Calculated properties

DFT-r2SCAN run on Pt2Cu5Ni (space group I4/mmm), +1% biaxial strain in the (100) plane (remark: doubtful: the average over energy may be far from the value at the Fermi level itself, and can even change the other way) finished: mean density of states in a window of roughly ±0.2 eV centred on EF = 0.664 states/eV per atom
HISS+SOC run on NiTi2La (space group P4/mmm) finished: mean density of states in a window of roughly ±0.2 eV centred on EF = 0.899 states/eV per atom
DFT-PBEsol run on Mn2LaSbAs (space group Cmcm) finished: mean density of states in a window of roughly ±0.2 eV centred on EF = 0.682 states/eV per atom, spin polarisation of the electronic states near the Fermi level = -5.17 %, largest atomic spin magnetic moment = 2.016 Bohr magnetons
DFT-HSE06 run on Ru2AgCu3 (space group Amm2) finished: mean density of states in a window of roughly ±0.2 eV centred on EF = 0.654 states/eV per atom
DFT-PBEsol run on ZnLi3 (space group I4/mmm) finished: mean density of states in a window of roughly ±0.2 eV centred on EF = 0.391 states/eV per atom, mean carrier speed at the Fermi energy = 8.294 10⁵ m/s, intraband plasma frequency ωp (isotropic average) = 6.836 eV, basal-plane Drude plasma energy ħω_p = 6.865 eV, ħω_p,c = 6.778 eV, orientation-averaged ρλ product = 9.176 10⁻¹⁶ Ω m²
DFT-PBEsol run on ordered Sn0.2Ge0.2Si0.6 (space group R3m) finished: mean density of states in a window of roughly ±0.2 eV centred on EF = 0.083 states/eV per atom
DFT-HSE06 run on AuNb4SiC2 (space group P-6m2) finished: mean density of states in a window of roughly ±0.2 eV centred on EF = 0.338 states/eV per atom
DFT-r2SCAN run on V5Ge (space group Cmmm) finished: mean density of states in a window of roughly ±0.2 eV centred on EF = 0.817 states/eV per atom
AM05 run on PdLaSi (space group P-6m2) finished: mean density of states in a window of roughly ±0.2 eV centred on EF = 0.801 states/eV per atom, mean carrier speed at the Fermi energy = 3.603 10⁵ m/s
DFT-HSE06 run on TiGeAs (space group I4mm) finished: mean density of states in a window of roughly ±0.2 eV centred on EF = 0.262 states/eV per atom, mean carrier speed at the Fermi energy = 7.892 10⁵ m/s, shear modulus (VRH average) = 114.9 GPa, Young's modulus E in the Hill approximation = 261.5 GPa, C11 = 240.1 GPa, C12 = 77.37 GPa
DFT-HSE06 run on ZnSiAs2 (space group R3m), biaxial ε∥ = -2%, (11-20) plane finished: mean density of states in a window of roughly ±0.2 eV centred on EF = 0.051 states/eV per atom, E_strained − E_unstrained = 7.085 meV atom⁻¹, average in-plane normal stress (+ tensile, − compressive) = -2.615 GPa
r2SCAN+rVV10 run on V (space group Im-3m), uniaxially strained by -1.5% along [111] (remark: doubtful: the average over energy may be far from the value at the Fermi level itself, and can even change the other way) finished: mean density of states in a window of roughly ±0.2 eV centred on EF = 1.666 states/eV per atom
LAK run on MoOBr2I2 (space group C2/m), biaxial ε∥ = +1.5%, (001) plane finished: mean density of states in a window of roughly ±0.2 eV centred on EF = 0.236 states/eV per atom
DFT-r2SCAN run on Cu4BeS4Te (space group R3m) finished: mean density of states in a window of roughly ±0.2 eV centred on EF = 0.559 states/eV per atom
DFT (LDA) run on GeNb3C3Sn (space group Pmm2) finished: mean density of states in a window of roughly ±0.2 eV centred on EF = 0.508 states/eV per atom
DFT-HSE06 run on Al5Ag3 (space group P4mm) finished: mean density of states in a window of roughly ±0.2 eV centred on EF = 0.243 states/eV per atom